Computed values

AuCo2Sc5 [No. 69], neutral gold on the scandium site (site 3 of 3), 32-atom supercell
functional: r2SCAN meta-GGA
density of electronic states g(E) within roughly 0.4 eV on either side of the Fermi level: 0.860 states/eV per atom

BiLa6Se5 [No. 12], tellurium replacing selenium (site 1 of 3), 1 of 15 replaced
functional: DFT-LDA
density of electronic states g(E) within roughly 0.4 eV on either side of the Fermi level: 0.510 states/eV per atom

SnGaMg5 [No. 123], aluminum replacing gallium, 1 of 8 replaced
functional: HISS
remark: doubtful
density of electronic states g(E) within roughly 0.4 eV on either side of the Fermi level: 0.220 states/eV per atom

PtTa4 [No. 87], neutral platinum vacancy, 25-atom supercell
functional: HSEsol
density of electronic states g(E) within roughly 0.4 eV on either side of the Fermi level: 0.610 states/eV per atom

Al3NiPt2 [No. 160], gallium replacing aluminum (site 2 of 3), dopant: Ga, 16.7%
functional: r²SCAN+rVV10
density of electronic states g(E) within roughly 0.4 eV on either side of the Fermi level: 0.461 states/eV per atom

cubic perovskite BaMoO3 [Pm-3m]
functional: rev-vdW-DF2
density of electronic states g(E) within roughly 0.4 eV on either side of the Fermi level: 0.427 states/eV per atom

Fe3LaBa2O9 [No. 164]
functional: HSE06 hybrid DFT
density of electronic states g(E) within roughly 0.4 eV on either side of the Fermi level: 0.086 states/eV per atom
spin polarisation near the Fermi level: 99.98 %
largest on-site spin moment: 3.909 Bohr magnetons

WPt2 [Immm], In substituting for W, 1 in 9
functional: mBEEF
density of electronic states g(E) within roughly 0.4 eV on either side of the Fermi level: 0.513 states/eV per atom

antiperovskite InLa3O [No. 221]
functional: WC
density of electronic states g(E) within roughly 0.4 eV on either side of the Fermi level: 0.733 states/eV per atom

TaMoN [P4/nmm]
functional: r²SCAN+SOC
density of electronic states g(E) within roughly 0.4 eV on either side of the Fermi level: 0.257 states/eV per atom

SnV2O6 [No. 162], neutral tin interstitial, 27-atom supercell
functional: HSE06 hybrid DFT
density of electronic states g(E) within roughly 0.4 eV on either side of the Fermi level: 0.126 states/eV per atom
spin polarisation near the Fermi level: 99.99 %
net μ_spin per cell: 10 Bohr magnetons
largest on-site spin moment: 1.324 Bohr magnetons

Zn2Au2Pd [No. 166]
functional: HSE06 hybrid DFT
density of electronic states g(E) within roughly 0.4 eV on either side of the Fermi level: 0.201 states/eV per atom

barium iron niobate [No. 123], titanium replacing niobium, 1 of 4 replaced
functional: DFT (PBEsol)
remark: not the ground state
density of electronic states g(E) within roughly 0.4 eV on either side of the Fermi level: 0.236 states/eV per atom
spin polarisation near the Fermi level: -33.21 %
net μ_spin per cell: 14.94 Bohr magnetons
largest on-site spin moment: 3.113 Bohr magnetons

MnAl5 [P21/m]
functional: r²SCAN+SOC
density of electronic states g(E) within roughly 0.4 eV on either side of the Fermi level: 0.496 states/eV per atom

La2HfRh4Ge3 [P-4m2]
functional: vdW-DF2
density of electronic states g(E) within roughly 0.4 eV on either side of the Fermi level: 0.609 states/eV per atom

In3Pt2RhMg3 [No. 157]
functional: SCAN+rVV10
density of electronic states g(E) within roughly 0.4 eV on either side of the Fermi level: 0.411 states/eV per atom

6H-FeBaO3, neutral iron vacancy (site 1 of 2), 30-atom supercell
functional: HSE06 hybrid DFT
remark: doubtful: the run may have ended in a false, metastable or unconverged electronic or spin state
density of electronic states g(E) within roughly 0.4 eV on either side of the Fermi level: 0.246 states/eV per atom
spin polarisation near the Fermi level: -49.63 %
net μ_spin per cell: 18 Bohr magnetons
largest on-site spin moment: 4.024 Bohr magnetons

Nb11W [Immm]
functional: DFT (PBEsol)
density of electronic states g(E) within roughly 0.4 eV on either side of the Fermi level: 1.290 states/eV per atom

Ti5Hf2C2N5 [C2/m], neutral Hf vacancy, 42-atom cell
functional: TM
density of electronic states g(E) within roughly 0.4 eV on either side of the Fermi level: 0.297 states/eV per atom

Cu4Ag5 [No. 164], neutral interstitial nitrogen atom, 36-atom supercell
functional: r²SCAN+D3(BJ)
density of electronic states g(E) within roughly 0.4 eV on either side of the Fermi level: 0.265 states/eV per atom

Ti2Ni-type RhHf2, zirconium replacing hafnium (6-fold site), 1 of 16 replaced
functional: DFT-LDA
density of electronic states g(E) within roughly 0.4 eV on either side of the Fermi level: 0.929 states/eV per atom

BiTi7 [No. 139]
functional: HSE06 hybrid DFT
density of electronic states g(E) within roughly 0.4 eV on either side of the Fermi level: 0.757 states/eV per atom

CoSc2Mg [No. 123]
functional: HISS
remark: doubtful: the average over energy may be far from the value at the Fermi level itself, and can even change the other way
density of electronic states g(E) within roughly 0.4 eV on either side of the Fermi level: 0.275 states/eV per atom
spin polarisation near the Fermi level: 69.10 %

Al4RhRu3 [No. 123], tin replacing aluminum (next to 4 Rh and 4 Ru), 1 of 16 replaced
functional: r²SCAN+SOC
remark: doubtful
density of electronic states g(E) within roughly 0.4 eV on either side of the Fermi level: 0.521 states/eV per atom